Computed values

formula; system; theory; remark; H–H bond distance in the adsorbate [Å]
H2(ads) on RuAl(100) with Al termination and a precoverage of 14.9 Al/nm²; surface cell area 1.07 nm²; rev-vdW-DF2; the layer is metastable; 0.75
H2/Ir(211) with 2.2 EtCp nm⁻² preadsorbed; surface cell area 1.82 nm²; rev-vdW-DF2; -; 0.75